Calculated properties

[DFT (PBEsol)] a-SiO2 with 4.1 surface OH sites per nm², band of the Si-O stretch of O bonded to Ru and Si (the lower in wavenumber of 2 such; one mode per cell) at the reacting site after the step O-H* + O-Ru(EtCp)* → (O)2Ru* + EtCpH (earlier: Ru(EtCp)(dmpd) binds at O-H and loses dmpd as Hdmpd; dmpd = 2,4-dimethylpentadienyl), 1.5 nm² cell (remark: not checked against measurements; one small patch, and a learned potential made the glass; the product may have lower forms): out-of-plane IR intensity per cell = 19 km/mol